Simulation summary

crystal, symmetry, case, theory, result
CaO3, Aea2, -, MACE-MPA-0 (machine-learned potential), K0 80 GPa
AuPd₂Pt, P4/mmm, -, PET-MAD-S 1.6 (machine-learned potential), Hill shear modulus 43.53 GPa; modulus of elasticity (Hill average) 120.9 GPa; second-order elastic constant C11 218.5 GPa; second-order elastic constant C12 160.6 GPa; second-order elastic constant C13 162.2 GPa; second-order elastic constant C33 222.7 GPa
Cu3Ir4Ge2, P-3m1, -, MACE-MPA-0 (machine-learned potential), enthalpy of formation -0.04 eV/atom
CdAg₂GeTe₂Se₂, C2, +1.5% biaxial (100) strain at constant perpendicular cell length, GW (G0W0@r2SCAN), calculated energy gap 0.49 eV
TlPdTiLi, F4̄3m, -, SCAN, electron band mass 1.75 mₑ
ordered Hf₀.₇₅Ti₀.₂₅RhBi, P4̄3m, -, r²SCAN, V/N 21.3 Å^3/atom
InRbTe₂, I4/mcm, -, GGA-PBEsol, "frequency of the lowest Γ-point optical mode (negative values denote imaginary frequencies) 43.71 1/cm; Tr(κL)/3 at room temperature 1.032 W m-1 K-1; κL (⊥ c, 300 K) 0.680 W m-1 K-1; phonon thermal conductivity along the c-axis at room temperature 1.736 W m-1 K-1; average lattice thermal conductivity of the isotopically pure crystal at room temperature 1.038 W m-1 K-1"
Cd₂MgSTe₂, I4̄m2, -, LDA, enthalpy of formation -0.60 eV/atom
IrLa, P6₃/mmc, -, GGA-PBEsol, electron-phonon resistivity at 300 K 17.1 uOhm cm
PtSrSb, P6̄m2, -, r²SCAN, "density of states within about 0.2 eV of the Fermi energy 0.476 states/eV per atom; average electron speed at the Fermi level 6.429 10⁵ m/s; isotropically averaged Drude plasma energy 4.766 eV; Drude ħω_p (ab-plane component) 5.453 eV; ħω_p,c 2.944 eV; orientation-averaged ρλ product 16.45 10⁻¹⁶ Ω m²"
Cu₂LiP₂, I4/mmm, -, r²SCAN, density of states within about 0.2 eV of the Fermi energy 0.184 states/eV per atom
BSi2As, I-42d, -, r2SCAN0, calculated energy gap 1.40 eV
ordered Hg₀.₇₅Zn₀.₂₅Te, Pm, -, GGA-PBEsol, frequency of the lowest Γ-point optical mode (negative values denote imaginary frequencies) 16.01 1/cm
SbInSe₃, P2₁/m, using the SbInS₃ cell parameters, GGA-PBEsol, average nearest-neighbor distance ⟨dNN⟩ 2.698 Å; mean first-shell distance at the Se site 2.770 Å
W₄MoTa₃, P4/mmm, -, r²SCAN, calculated energy gap 0.00 eV
In₂K, Imma, -, HSE, density of states within about 0.2 eV of the Fermi energy 0.531 states/eV per atom; Hill shear modulus 11.13 GPa; modulus of elasticity (Hill average) 28.77 GPa; Hill-averaged Poisson ratio 0.293; polycrystalline longitudinal sound velocity 2.876 km/s; transverse wave speed cT in a polycrystalline solid 1.557 km/s